K2Al2O(OH)6 (space group Aea2) by r²SCAN -> me* (DOS) 0.48 m_e, conduction-band effective DOS at 300 K 8.4e+18 per cm³, energy offset of the second conduction band from the first 1.48 eV, effective mass of holes 6.7 m_e, hole density-of-states effective mass 5.7 m_e, Nv at 300 K 3.4e+20 per cm³
wurtzstannite copper cadmium germanium sulfide by r²SCAN -> me* (DOS) 0.16 m_e, conduction-band effective DOS at 300 K 1.6e+18 per cm³, energy offset of the second conduction band from the first 0.61 eV, effective mass of holes 1.0 m_e, hole density-of-states effective mass 1.2 m_e, Nv at 300 K 3.5e+19 per cm³
monoclinic CaLa₂O₆Pt (space group P2₁/c) by r²SCAN -> me* (DOS) 5.1 m_e, conduction-band effective DOS at 300 K 2.8e+20 per cm³, energy offset of the second conduction band from the first 0.00 eV, effective mass of holes 2.9 m_e, hole density-of-states effective mass 5.4 m_e, Nv at 300 K 3.1e+20 per cm³
tetragonal Mg₃SnTe₄ (space group I4̄2m) by r2SCAN+rVV10 -> me* (DOS) 0.84 m_e, conduction-band effective DOS at 300 K 1.9e+19 per cm³, energy offset of the second conduction band from the first 0.00 eV, effective mass of holes 0.76 m_e, hole density-of-states effective mass 3.1 m_e, Nv at 300 K 1.4e+20 per cm³
cubic Ba₄NpO₁₂Zr₃ (space group Im3̄m) by r²SCAN -> me* (DOS) 8.7 m_e, conduction-band effective DOS at 300 K 6.4e+20 per cm³, energy distance to the next-lowest conduction band with the same spin orientation 0.00 eV, effective mass of holes 35 m_e, hole density-of-states effective mass 15 m_e, Nv at 300 K 1.5e+21 per cm³
monoclinic C₁₁H₁₄ClNOS (space group P2₁) by r2SCAN+rVV10 -> me* (DOS) 3.1 m_e, conduction-band effective DOS at 300 K 1.4e+20 per cm³, energy offset of the second conduction band from the first 0.00 eV, effective mass of holes 18 m_e, hole density-of-states effective mass 11 m_e, Nv at 300 K 9.7e+20 per cm³
Ba2CaSnTe4 (space group P2/m) by r2SCAN+rVV10 -> me* (DOS) 0.81 m_e, conduction-band effective DOS at 300 K 1.8e+19 per cm³, energy offset of the second conduction band from the first 0.01 eV, effective mass of holes 0.95 m_e, hole density-of-states effective mass 1.2 m_e, Nv at 300 K 3.2e+19 per cm³
Na6BrCl5 (space group C2/m) by r²SCAN -> me* (DOS) 0.39 m_e, conduction-band effective DOS at 300 K 6.2e+18 per cm³, energy offset of the second conduction band from the first 1.86 eV, effective mass of holes 4.2 m_e, hole density-of-states effective mass 6.8 m_e, Nv at 300 K 4.5e+20 per cm³
Cu2HgSiTe2Se2 (space group C2) by r2SCAN+rVV10 -> me* (DOS) 0.071 m_e, conduction-band effective DOS at 300 K 4.7e+17 per cm³, energy offset of the second conduction band from the first 1.39 eV, effective mass of holes 0.32 m_e, hole density-of-states effective mass 0.54 m_e, Nv at 300 K 9.9e+18 per cm³
Cu3FeCmTi3O12 (space group R-3) by r2SCAN+U -> me* (DOS) 0.87 m_e, conduction-band effective DOS at 300 K 2e+19 per cm³, energy distance to the next-lowest conduction band with the same spin orientation 0.15 eV, separation between Ec↑ and Ec↓ 0.67 eV, effective mass of holes 1.4 m_e, hole density-of-states effective mass 1.5 m_e
monoclinic C₆H₁₈Cl₄P₂Re (space group P2₁/c) by r2SCAN+rVV10 -> me* (DOS) 14 m_e, conduction-band effective DOS at 300 K 1.3e+21 per cm³, energy distance to the next-lowest conduction band with the same spin orientation 0.00 eV, separation between Ec↑ and Ec↓ 1.99 eV, effective mass of holes 25 m_e, hole density-of-states effective mass 8.8 m_e
Ho4RuBr5 (space group P42/nnm) by r2SCAN+rVV10 -> me* (DOS) 4.2 m_e, conduction-band effective DOS at 300 K 2.1e+20 per cm³, energy offset of the second conduction band from the first 0.00 eV, effective mass of holes 1.7 m_e, hole density-of-states effective mass 1.3 m_e, Nv at 300 K 3.9e+19 per cm³
K6NpO6 (space group R-3) by r²SCAN -> me* (DOS) 9.9 m_e, conduction-band effective DOS at 300 K 7.8e+20 per cm³, energy distance to the next-lowest conduction band with the same spin orientation 0.00 eV, separation between Ec↑ and Ec↓ 0.01 eV, hole density-of-states effective mass 27 m_e, Nv at 300 K 3.6e+21 per cm³
orthorhombic CoF₅Fe (space group Immm) by r2SCAN+U -> me* (DOS) 34 m_e, conduction-band effective DOS at 300 K 5e+21 per cm³, energy distance to the next-lowest conduction band with the same spin orientation 0.02 eV, effective mass of holes 42 m_e, hole density-of-states effective mass 29 m_e, Nv at 300 K 3.9e+21 per cm³
Li2UMo2O10 (space group P-1) by r²SCAN -> me* (DOS) 37 m_e, conduction-band effective DOS at 300 K 5.7e+21 per cm³, energy offset of the second conduction band from the first 0.14 eV, effective mass of holes 15 m_e, hole density-of-states effective mass 15 m_e, Nv at 300 K 1.4e+21 per cm³
trigonal AcHOS (space group P3m1) by r²SCAN -> me* (DOS) 0.43 m_e, conduction-band effective DOS at 300 K 7e+18 per cm³, energy offset of the second conduction band from the first 2.19 eV, effective mass of holes 1.1 m_e, hole density-of-states effective mass 1.9 m_e, Nv at 300 K 6.7e+19 per cm³
orthorhombic AcNSb₂Sr₃ (space group Immm) by r2SCAN+rVV10 -> me* (DOS) 0.35 m_e, conduction-band effective DOS at 300 K 5.3e+18 per cm³, energy offset of the second conduction band from the first 0.52 eV, effective mass of holes 0.54 m_e, hole density-of-states effective mass 1.8 m_e, Nv at 300 K 6.2e+19 per cm³
Cs3NaGe4 (space group Cmcm) by r²SCAN -> me* (DOS) 0.44 m_e, conduction-band effective DOS at 300 K 7.4e+18 per cm³, energy offset of the second conduction band from the first 0.60 eV, effective mass of holes 2.2 m_e, hole density-of-states effective mass 5.9 m_e, Nv at 300 K 3.6e+20 per cm³
KLiCeBr6 (space group P-31c) by r2SCAN+rVV10 -> me* (DOS) 38 m_e, conduction-band effective DOS at 300 K 5.9e+21 per cm³, energy offset of the second conduction band from the first 0.00 eV, effective mass of holes 10 m_e, hole density-of-states effective mass 20 m_e, Nv at 300 K 2.2e+21 per cm³
tetragonal H₄KRbSr (space group I4mm) by r2SCAN+rVV10 -> me* (DOS) 2.8 m_e, conduction-band effective DOS at 300 K 1.2e+20 per cm³, energy offset of the second conduction band from the first 0.80 eV, effective mass of holes 2.7 m_e, hole density-of-states effective mass 11 m_e, Nv at 300 K 9.5e+20 per cm³
orthorhombic AgFrSe₃U (space group Cmcm) by r2SCAN+rVV10 -> me* (DOS) 3.3 m_e, conduction-band effective DOS at 300 K 1.5e+20 per cm³, energy distance to the next-lowest conduction band with the same spin orientation 0.12 eV, separation between Ec↑ and Ec↓ 1.22 eV, effective mass of holes 5.0 m_e, hole density-of-states effective mass 3.4 m_e
Cu3TeS3F (space group R3m) by r²SCAN -> me* (DOS) 1.7 m_e, conduction-band effective DOS at 300 K 5.7e+19 per cm³, energy offset of the second conduction band from the first 0.74 eV, effective mass of holes 0.84 m_e, hole density-of-states effective mass 0.78 m_e, Nv at 300 K 1.7e+19 per cm³
monoclinic SrBr₂·2H₂O (space group C2/m) by r2SCAN+rVV10 -> me* (DOS) 0.40 m_e, conduction-band effective DOS at 300 K 6.4e+18 per cm³, energy offset of the second conduction band from the first 0.90 eV, effective mass of holes 1.4 m_e, hole density-of-states effective mass 4.3 m_e, Nv at 300 K 2.3e+20 per cm³
Fr2KLaF6 (space group Fm-3m) by r²SCAN -> me* (DOS) 0.43 m_e, conduction-band effective DOS at 300 K 7.2e+18 per cm³, energy offset of the second conduction band from the first 1.00 eV, effective mass of holes 4.1 m_e, hole density-of-states effective mass 24 m_e, Nv at 300 K 2.9e+21 per cm³
C16H6S6 (space group C2/c) by r2SCAN+rVV10 -> me* (DOS) 6.7 m_e, conduction-band effective DOS at 300 K 4.4e+20 per cm³, energy offset of the second conduction band from the first 0.00 eV, effective mass of holes 2.1 m_e, hole density-of-states effective mass 3.3 m_e, Nv at 300 K 1.5e+20 per cm³
Rb2LaPuSe4 (space group P2/m) by r2SCAN+rVV10 -> me* (DOS) 7.2 m_e, conduction-band effective DOS at 300 K 4.9e+20 per cm³, energy distance to the next-lowest conduction band with the same spin orientation 0.00 eV, separation between Ec↑ and Ec↓ 0.81 eV, effective mass of holes 13 m_e, hole density-of-states effective mass 4.6 m_e
monoclinic KSSiTe₂Tl (space group C2/m) by r2SCAN+rVV10 -> me* (DOS) 2.1 m_e, conduction-band effective DOS at 300 K 7.6e+19 per cm³, energy offset of the second conduction band from the first 0.30 eV, effective mass of holes 0.54 m_e, hole density-of-states effective mass 3.4 m_e, Nv at 300 K 1.6e+20 per cm³
rhombohedral KO₈OsP₂ (space group R3̄) by r²SCAN -> me* (DOS) 9.3 m_e, conduction-band effective DOS at 300 K 7.1e+20 per cm³, energy distance to the next-lowest conduction band with the same spin orientation 0.09 eV, effective mass of holes 6.3 m_e, hole density-of-states effective mass 7.1 m_e, Nv at 300 K 4.8e+20 per cm³
rhombohedral HI₂Tb (space group R3m) by r2SCAN+rVV10 -> me* (DOS) 3.7 m_e, conduction-band effective DOS at 300 K 1.8e+20 per cm³, energy offset of the second conduction band from the first 0.56 eV, effective mass of holes 1.1 m_e, hole density-of-states effective mass 1.8 m_e, Nv at 300 K 5.8e+19 per cm³
orthorhombic LaNbO₄ (lanthanum niobate) (space group Cmc2₁) by r²SCAN -> me* (DOS) 3.7 m_e, conduction-band effective DOS at 300 K 1.8e+20 per cm³, energy offset of the second conduction band from the first 0.00 eV, effective mass of holes 3.4 m_e, hole density-of-states effective mass 10 m_e, Nv at 300 K 8.2e+20 per cm³
triclinic CsLuP₂S₆ (space group P1̄) by r2SCAN+rVV10 -> me* (DOS) 2.2 m_e, conduction-band effective DOS at 300 K 8.4e+19 per cm³, energy offset of the second conduction band from the first 0.38 eV, effective mass of holes 2.6 m_e, hole density-of-states effective mass 2.3 m_e, Nv at 300 K 8.9e+19 per cm³
orthorhombic InS₆Tb₃ (space group Pnnm) by r²SCAN -> me* (DOS) 0.66 m_e, conduction-band effective DOS at 300 K 1.3e+19 per cm³, energy offset of the second conduction band from the first 0.00 eV, effective mass of holes 1.4 m_e, hole density-of-states effective mass 1.6 m_e, Nv at 300 K 5.2e+19 per cm³